Compound, Symmetry, System, Theory, Result
copper bismuth nitride (CuBiN₂), I-42d, -, LDA, atomic volume 14.0 A^3/atom
CdPbSeTe, P3m1, on the lattice of CdHgSeTe, PBE, nearest-neighbor distance averaged over all atoms 2.768 Å; average of the 4 shortest interatomic distances from the Pb site 2.992 Å